Calculated properties

InScN2 (Pmn21), superlattice with a 2 + 2 repeat by r2SCAN => mean bond length at the Sc site for 4-fold coordination 2.108 angstrom